Simulation summary

compound; symmetry; theory; m_e* [m0]
monoclinic Sr4BeCdP2As2; Pm; DFT (PBEsol); 0.73